First-principles data

| Compound | Space group | Case | Method | Remark | Result |
|---|---|---|---|---|---|
| hexagonal La2O3 | P-3m1 | vacancy of O, on the O site with 4 La neighbours at a mean 2.39 Å, net spin 1 μB at charge -1 and 2 μB at charge -2, in a metastable form at charge -1 | DD-r2SCAN | one charge is never the lowest (negative U); the spin is unsure; the carrier changes its orbital on the way; such barriers missed their lab check, and real ones can be far lower | classical electron capture barrier at charge -1 from the configuration coordinate diagram 0.00 eV; Marcus electron-capture barrier, q = -1 0.00 eV |
| Al<sub>2</sub>O<sub>3</sub> (aluminum oxide) | - | lattice O atom given an initial recoil energy, α-Al2O3 structure type, 4 coordinating Al atoms, supercell of 190 atoms at 0 K, launched along [-0.23 1 -0.77 0.51] with 39.1 eV of kinetic energy, 55° from the vector to a coordinating atom, O atom 2.6 Å ahead lying 0.7 Å off the recoil line, individual trajectory | HSE06 on r2SCAN geometries | not checked against measurements | trajectory's peak potential energy above that of the defect-free crystal 29.80 eV |
| adsorbed cyclo[CH(SiCl<sub>3</sub>)CHCHCHCH] on the Si-terminated TaSi<sub>2</sub>(10-12) surface | - | - | rev-vdW-DF2 | - | change in zero-point vibrational energy (ZPVE) upon adsorption 0.02 eV; total net Bader charge summed over the adsorbate atoms -1.34 e; adsorption-induced work function shift Δφ for a surface area of 1.53 nm² per adsorbate -0.11 eV; harmonic ν<sub>max</sub> of the adsorbate 3114 cm-1 |
| the aqueous cleavage of the Ti-O bond of TiF3-OTi(OH)3 (a cluster model of TiO2) by HF | - | 3 further explicit waters, etchant at 1 mol/L, a path on which the metal first binds the new group | ωB97M-V/C-PCM//B3LYP-D4 | this method missed its lab check; the change with temperature is unreliable; rough, as its top isn't a saddle; the metal has fewer neighbors than in many solids, so may react far more easily than its film; the metal may hold too few waters; ωB97M-V's barriers on metals are below measured ones; forms with a further bridge, which can be much lower, were left out | log10 of the per-bond transition state theory rate in s⁻¹ at 80 °C in 1 M etchant 2.3 |
| InAs:Ge (F-43m, N_Ge = 5.6×10²⁰ cm⁻³, 3.12% of As sites) | - | neutral dopant repeated periodically, cell clamped at the dopant-free r2SCAN+rVV10 lattice, SO coupling ignored | TASK on r2SCAN geometries | the same calculation in HSE06 missed its lab check | upward shift of the absorption onset energy 0.308 eV; optical (conductivity) effective mass of holes 0.457 mₑ; intraband plasma frequency 1.30 eV |
| Sb–Lu pair (neutral atoms, isolated) | - | lowest-energy state found, with respect to the isolated atoms | scalar-relativistic PBE0 | not checked against measurements | interaction energy ΔE<sub>int</sub> at 0.9 Å 432.4 eV; interaction energy ΔE<sub>int</sub> at 1 Å 275.2 eV; interaction energy ΔE<sub>int</sub> at 1.1 Å 180.3 eV; interaction energy ΔE<sub>int</sub> at 1.2 Å 119.6 eV; interaction energy ΔE<sub>int</sub> at 1.3 Å 79.67 eV; interaction energy ΔE<sub>int</sub> at 1.4 Å 53.03 eV |
| HF<sub>2</sub>⁻-mediated Al–N bond scission in the AlN model cluster Al(OH)<sub>2</sub>(H<sub>2</sub>O)-NHAl(OH)<sub>2</sub>(H<sub>2</sub>O) in water | - | 3 additional explicit waters, etchant concentration 1 mol/L, via initial coordination of the entering group to the metal | ωB97M-V/SMD//B3LYP-D4 | this method missed its lab check; includes the metal's uptake of water; the metal may hold too few waters; forms with a further bridge, which can be much lower, were left out | E<sub>elec</sub>(RC) rel. to isolated reactants -82.8 kJ mol⁻¹; electronic energy of the Al–F bond-forming first transition state with respect to the separated reactants -67.0 kJ mol⁻¹; electronic energy of INT1 (scissile bond intact, new group other than water bound to the metal) relative to the isolated reactants -112.8 kJ mol⁻¹; electronic energy change from the separated reactants to the second transition state, in which a new Al–F bond is formed -83.5 kJ mol⁻¹; electronic energy of IM2 (uncleaved, with a new non-water group attached to the metal) relative to the sum of the isolated reactant energies -159.6 kJ mol⁻¹; electronic energy of the third transition state (Al–N bond breaking) with respect to the separated reactants -103.7 kJ mol⁻¹ |
| gas-phase abstraction pathway from MoOF<sub>4</sub> + SiCl<sub>3</sub> to MoOF<sub>3</sub> + SiCl<sub>3</sub>F | - | - | transition-state theory with Eckart tunneling on ωB97M-V//ωB97X-D3(BJ) | not checked against measurements; part of the path wasn't followed, so the barrier may be higher; overstated, as the saddle lies below the reactants | log10 of the reaction efficiency k/k<sub>coll</sub> at 100 °C in the high-pressure limit -4.3; log10 of the reaction efficiency k/k<sub>coll</sub> at 200 °C in the high-pressure limit -4.6; log10 of the reaction efficiency k/k<sub>coll</sub> at 300 °C in the high-pressure limit -4.7; log10 of the reaction efficiency k/k<sub>coll</sub> at 400 °C in the high-pressure limit -4.8 |
| a shorted capacitor of polar (Pca21) Hf0.5Zr0.5O2 (001) between Mo(110) electrodes | - | 8 cation planes thick, ordered alloy, bcc Mo strained to fit the film, abrupt single-domain model, polarization counted from cubic fluorite, polarized from bottom to top, with one O moved from the film's outermost layer into the electrode at the top interface, one per 79 Å², neutral cell | PBEsol with a finer k-mesh on r2SCAN+rVV10 geometries | not checked against measurements; an unfinished lab check has two electrodes in the wrong order | energy with that O displaced into the electrode, relative to leaving it in place 2.26 eV |
| amorphous InZnO_x (In/Zn = 1/3) | - | Zn atom (bonded to 3 O and 1 H; to 4 O without the defect; 1.76 Å from the defect) at interstitial H (charge -1; as H on metal; nearest metals Zn at 1.6 Å, Zn at 1.8 Å, In at 2.2 Å, Zn at 2.6 Å and Zn at 3.4 Å) | HSE06 on r2SCAN geometries | such values missed their lab check; a learned potential made the glass; usually not the lowest form at this charge; includes a lasting rearrangement of the glass | ⁶⁷Zn C_Q 25.1 MHz |
| the gas-phase dissociative electron attachment e⁻ + FeCl(CO)2 → FeCl(CO)⁻ + CO | - | - | PBE0-D3(BJ)//ωB97X-D3(BJ) | not checked against measurements; a ground state's spin is unsure | 0 K thermochemical limit for the reaction -0.51 eV |
| wurtzite gallium nitride | - | V<sub>N</sub>–Li<sub>Ga</sub> center, lowest-energy structure taken separately for each charge | r2SCAN | its two charges lie on unlike sites or axes; not checked against measurements | ε(1+/1−) − E<sub>v</sub> 0.70 eV; pressure coefficient of the (+1/-1) charge transition level with respect to the valence band edge -34 meV/GPa; pressure coefficient of the depth of the (+1/-1) charge transition level below the conduction band edge 70 meV/GPa |
| the aqueous cleavage of the Ge-H bond of GeH(GeH3)2-H (a cluster model of germanium) by HF | - | 1 further explicit water, etchant at 1 mol/L, direct path with no adduct | ωB97M-V/C-PCM//B3LYP-D4 | this method missed its lab check; ωB97M-V's barriers for Ge and SiGe are far above those from measured etch rates | Gibbs free energy barrier at 25 °C (largest rise from the reactants or any preceding minimum) 177.0 kJ mol⁻¹; log10 of the per-bond transition state theory rate in s⁻¹ at 25 °C in 1 M etchant -18.2 |
| low-density amorphous InGaZnO<sub>4</sub> (4.75 g/cm³) | - | In atom (bonded to 5 O; 3.43 Å from the defect) at an O vacancy holding one H (charge -1; as H on metal; the missing O was bonded to 2 In and 1 Ga; nearest metals Ga at 1.6 Å, In at 2.3 Å, Ga at 3.3 Å, In at 3.6 Å and In at 3.7 Å) | r2SCAN | such values missed their lab check, which had only other elements; a learned potential made the glass; metals trap two of the electrons, and in HSE06 such forms are almost never as stable as charge +1 | ¹¹⁵In nuclear quadrupole coupling constant (C_Q) 79 MHz; electric-field-gradient (EFG) asymmetry η 0.36 |
| one HF molecule on free-standing monolayer 1H-MoS2 with one Mo vacancy | - | at the bottom of the physisorption potential well | r2SCAN+rVV10 | - | COM–sheet midplane separation 4.26 Å; lateral COM distance from the defect centre 3.53 Å; angle between the line from the molecule's F to its H and the normal that points away from the sheet 145 degrees; molecular Bader charge -0.06 e; min. r(H_mol···S_sheet) 2.12 Å; F-H bond length in the molecule 0.951 Å |
| gaseous SiCl(NCO) | - | name: chloro(isocyanato)silicon | ωB97M-V//ωB97X-D3(BJ) | - | spin multiplicity of the ground state 1 |